## single Ti atom adsorbed on Rh(110)
PBEsol results
remark: the adatom is metastable, as it's lower once it enters or rearranges the surface
shortest distance to an Rh atom at the most stable adsorption site: 2.38 Å
had at the global-minimum site (zero at the clean surface's outermost atom): 1.13 Å
Bader charge at the lowest-energy site: 1.20 e
absolute value of the Hirshfeld-projected spin moment on the adatom, most stable site: 0.00 Bohr magnetons